Simulation summary

W on the Al sublattice at the Σ7 (321)[-111] symmetric tilt GB of CsCl-ordered NiAl, optimal segregation site, A = 0.92 nm² per solute atom by r2SCAN meta-GGA -> d_min(W-Ni) at the W solute 2.46 Å, d_min(W-Al) at the W solute 2.70 Å, Bader charge of solute W 0.35 e, tungsten solute atomic volume from Voronoi analysis 13.5 Å³